Computed values

K2Mg2PoO6 (space group C2/m) / HSE06 / calculated minimum direct band gap: 3.73 eV / calculated band gap including spin-orbit coupling: 3.49 eV / calculated smallest direct gap including spin–orbit coupling (SOC): 3.77 eV
BaCaCuF$_{6}$ (space group Imma) / HSE06 / calculated minimum direct band gap: 4.78 eV
LiCd2InSe4 (space group Cm) / HSE06 / calculated minimum direct band gap: 1.70 eV / calculated band gap including spin-orbit coupling: 1.61 eV
Bi$_{2}$Cu$_{2}$ZrO$_{4}$Se$_{2}$ (space group I4/mmm) / HSE06 / calculated minimum direct band gap: 1.49 eV / calculated band gap including spin-orbit coupling: 0.82 eV / calculated smallest direct gap including spin–orbit coupling (SOC): 1.02 eV
Tl$_{2}$TiCl$_{4}$F$_{2}$ (space group C2/m) / HSE06 / calculated minimum direct band gap: 3.18 eV / calculated band gap including spin-orbit coupling: 2.95 eV / calculated smallest direct gap including spin–orbit coupling (SOC): 3.17 eV
RbKSrCl$_{4}$ (space group I4mm) / HSE06 / calculated minimum direct band gap: 5.97 eV / calculated band gap including spin-orbit coupling: 5.88 eV
γ-P$_{3}$N$_{5}$ / HSE06 / calculated minimum direct band gap: 4.82 eV / calculated band gap including spin-orbit coupling: 4.13 eV; vs observed: P3N5 (amorphous): optical gap = 5.1 eV (film, approximate value)
Ca$_{2}$YbSe$_{3}$ (space group P-3m1) / HSE06 / calculated minimum direct band gap: 1.54 eV / calculated band gap including spin-orbit coupling: 0.87 eV / calculated smallest direct gap including spin–orbit coupling (SOC): 0.96 eV
TlErSnCl6 (space group P312) / HSE06 (remark: 4f levels left out) / calculated minimum direct band gap: 4.54 eV
Cs$_{3}$KCd$_{2}$Br$_{8}$ (space group P-3m1) / r2SCAN+rVV10 / calculated minimum direct band gap: 4.02 eV
Tl$_{2}$PrBiS$_{4}$ (space group P2/m) / r2SCAN+rVV10 (remark: 4f levels left out) / calculated minimum direct band gap: 1.47 eV
Na5IBr4 (space group I4/mmm) / HSE06 / calculated minimum direct band gap: 4.99 eV / calculated band gap including spin-orbit coupling: 4.66 eV / calculated smallest direct gap including spin–orbit coupling (SOC): 4.66 eV